With DFT-PBEsol, we obtain for the jump of one host Si atom into a neighboring Si vacancy in OsSi (#221) (jump distance 2.94 Å, fractional displacement (1, 0, 0)) (remark: not checked against measurements) an energy barrier of 2.10 eV.

Calculations on the jump of one host Ta atom into a neighboring Ta vacancy in Ta2Si (I4/mcm) (3.26 Å jump with fractional vector 0.5, 0.17, 0) with DFT-r2SCAN (remark: not checked against measurements) yield an energy barrier of 4.55 eV.

Calculations on the jump of one solute Ge atom into a neighboring Rh vacancy in Rh (#225) (jump distance 2.69 Å, fractional displacement (0, 0.5, 0.5)) with RPBE (remark: not checked against measurements) yield an energy barrier of 0.40 eV.

With DFT-PBEsol, we obtain for the jump of one host Hf atom into a neighboring Hf vacancy in Hf₂Si (#140) (jump distance 2.91 Å, fractional displacement (-0.31, 0.31, 0)) (remark: not checked against measurements) an energy barrier of 0.73 eV.

Calculations on the jump of one solute Ru atom into a neighboring Ta vacancy in Ta (#229) (jump distance 2.86 Å, fractional displacement (0.5, 0.5, 0.5)) with DFT-PBEsol (remark: not checked against measurements) yield an energy barrier of 1.31 eV.

With DFT-r2SCAN, we obtain for the jump of one solute Hf atom into a neighboring Ru vacancy in Ru (#194) (jump distance 2.64 Å, fractional displacement (0.33, 0.67, 0.5)) (remark: not checked against measurements) an energy barrier of 0.64 eV.

With DFT-r2SCAN, we obtain for the jump of one host Y atom into a neighboring Y vacancy in YSi (#63) (jump distance 3.54 Å, fractional displacement (0, 0.28, -0.5)) (remark: not checked against measurements) an energy barrier of 2.67 eV.

With RPBE, we obtain for the jump of one solute Re atom into a neighboring Ag vacancy in Ag (#225) (jump distance 2.9 Å, fractional displacement (0, 0.5, 0.5)) (remark: not checked against measurements; sensitive to the k-points; not relaxed in its magnetic state) an energy barrier of 0.88 eV.

Calculations on the jump of one host Lu atom into a neighboring Lu vacancy in LuSi (#63) (jump distance 3.58 Å, fractional displacement (-0.5, 0.22, -0.5)) with RPBE (remark: not checked against measurements) yield an energy barrier of 2.10 eV.

With DFT-r2SCAN, we obtain for the jump of one host W atom into a neighboring W vacancy in W (#229) (jump distance 2.74 Å, fractional displacement (0.5, 0.5, 0.5)) (remark: not checked against measurements) an energy barrier of 1.99 eV.

Calculations on the jump of one host Al atom into a neighboring Al vacancy in ZrAl (#63) (jump distance 4.27 Å, fractional displacement (0, 0, 1)) with DFT-PBEsol (remark: not checked against measurements; not relaxed in its magnetic state; another atom leaves its site on the way) yield an energy barrier of 4.69 eV.

With DFT-r2SCAN, we obtain for the jump of one solute Mn atom into a neighboring Cu vacancy in Cu (#225) (jump distance 2.53 Å, fractional displacement (0, 0.5, 0.5)) (remark: not checked against measurements) an energy barrier of 0.55 eV.

Calculations on the jump of one host Si atom into a neighboring Si vacancy in LaSi₂ (#141) (jump distance 2.44 Å, fractional displacement (-0.5, 0, 0.08)) with DFT-PBEsol (remark: not checked against measurements) yield an energy barrier of 0.30 eV.

Calculations on the jump of one host Si atom into a neighboring Si vacancy in TiSi2 (Fddd) (2.79 Å jump with fractional vector 0.5, -0.18, 0, with a the shortest axis and c the longest) with RPBE (remark: not checked against measurements) yield an energy barrier of 0.43 eV.

With DFT-r2SCAN, we obtain for the jump of one host Al atom into a neighboring Al vacancy in CuAl (#12) (Al(2d) → Al(4i), d = 2.88 Å, Δr = (-0.12, 0, -0.5) in fractional coordinates, final site with shortest bond to Cu of 2.50 Å, monoclinic angle β = 125°) (remark: not checked against measurements) an energy barrier of 0.14 eV and an energy barrier of the reverse jump of 0.78 eV.

Calculations on the jump of one host Al atom into a neighboring Al vacancy in Al₃Zr (#139) (tI16 Al3Zr-type cell, initial site 4d (Al), final site 4e (Al), separation 2.93 Å, jump vector (-0.5, 0, 0.12) in units of the lattice vectors) with DFT-PBEsol (remark: not checked against measurements) yield an energy barrier of 1.07 eV and an energy barrier of the reverse jump of 0.60 eV.

With DFT-r2SCAN, we obtain for the jump of one solute Si atom into a neighboring Ir vacancy in Ir (#225) (jump distance 2.72 Å, fractional displacement (0, 0.5, 0.5)) (remark: not checked against measurements) an energy barrier of 0.18 eV.

With DFT-r2SCAN, we obtain for the jump of one host Zr atom into a neighboring Zr vacancy in Zr4Al3 (P6/mmm) (3.4 Å jump with fractional vector 0.33, 0.67, 0.24, from the 2e Zr site to the 2d Zr site) (remark: not checked against measurements) an energy barrier of 1.80 eV and an energy barrier of the reverse jump of 3.19 eV.

With DFT-r2SCAN, we obtain for the jump of one host Al atom into a neighboring Al vacancy in Al₃Hf (#139) (migration path within the Al 4d sublattice of the D022 lattice, length 2.77 Å, fractional vector [-0.5, -0.5, 0]) (remark: not checked against measurements) an energy barrier of 0.79 eV.

With RPBE, we obtain for the jump of one host W atom into a neighboring W vacancy in WSi₂ (#139) (jump distance 3.21 Å, fractional displacement (0, -1, 0)) (remark: not checked against measurements) an energy barrier of 6.54 eV.

Calculations on the jump of one host Mo atom into a neighboring Mo vacancy in Al₈Mo₃ (#12) (3.63 Å hop between equivalent Mo 2a sites, jump vector (0, -1, 0) in fractional coordinates, β = 101°) with DFT-r2SCAN (remark: not checked against measurements; not relaxed in its magnetic state; another atom leaves its site on the way) yield an energy barrier of 7.20 eV.

Calculations on the jump of one solute Si atom into a neighboring Mo vacancy in Mo (Im-3m) (2.73 Å jump with fractional vector 0.5, 0.5, 0.5) with DFT-PBEsol (remark: not checked against measurements) yield an energy barrier of 0.45 eV.

Calculations on the jump of one host Al atom into a neighboring Al vacancy in Al₃Ti (#139) (initial site Al 2b, final site Al 4d, hop distance 2.87 Å, jump vector [0, -0.5, -0.25] in crystal coordinates, Strukturbericht D0_22) with DFT-r2SCAN (remark: not checked against measurements) yield an energy barrier of 1.04 eV and an energy barrier of the reverse jump of 1.34 eV.

With DFT-r2SCAN, we obtain for the jump of one host Al atom into a neighboring Al vacancy in Pd₂Al₃ (#164) (Al(1a) → Al(2d) jump, d = 3.05 Å, fractional displacement (0.33, 0.67, -0.35)) (remark: not checked against measurements) an energy barrier of 0.74 eV and an energy barrier of the reverse jump of 1.13 eV.

With DFT-r2SCAN, we obtain for the jump of one host Hf atom into a neighboring Hf vacancy in HfAl (#63) (jump distance 3.28 Å, fractional displacement (0.5, 0.17, 0.5)) (remark: not checked against measurements) an energy barrier of 1.78 eV.

Calculations on the jump of one solute Nb atom into a neighboring Al vacancy in Al (#225) (jump distance 2.83 Å, fractional displacement (0, 0.5, 0.5)) with DFT-PBEsol (remark: not checked against measurements) yield an energy barrier of 1.61 eV.

With DFT-PBEsol, we obtain for the jump of one host Al atom into a neighboring Al vacancy in Al₃Ta (#139) (initial site Al 2b, final site Al 4d, hop distance 2.86 Å, jump vector [0, -0.5, 0.25] in crystal coordinates, Strukturbericht D0_22) (remark: not checked against measurements) an energy barrier of 0.80 eV and an energy barrier of the reverse jump of 1.26 eV.

With RPBE, we obtain for the jump of one host Si atom into a neighboring Si vacancy in RhSi (Pnma) (3.62 Å jump with fractional vector 0.13, -0.5, -0.5) (remark: not checked against measurements) an energy barrier of 1.57 eV.

With DFT-PBEsol, we obtain for the jump of one host Pd atom into a neighboring Pd vacancy in PdAl (#198) (jump distance 3 Å, fractional displacement (0.2, -0.3, 0.5)) (remark: not checked against measurements) an energy barrier of 2.02 eV.

With DFT-PBEsol, we obtain for the jump of one solute Cr atom into a neighboring Au vacancy in Au (Fm-3m) (2.92 Å jump with fractional vector 0, 0.5, 0.5) (remark: not checked against measurements) an energy barrier of 0.86 eV.

With DFT-r2SCAN, we obtain for the jump of one host Al atom into a neighboring Al vacancy in Al3Ni (Pnma) (2.83 Å jump with fractional vector 0, -0.39, 0, from the 8d Al site to an equivalent one) (remark: not checked against measurements) an energy barrier of 0.89 eV.

Calculations on the jump of one host Ni atom into a neighboring Ni vacancy in Ni₂Al₃ (#164) (jump distance 4.01 Å, fractional displacement (1, 1, 0)) with RPBE (remark: not checked against measurements; the jump passes through an intermediate minimum) yield an energy barrier of 2.50 eV.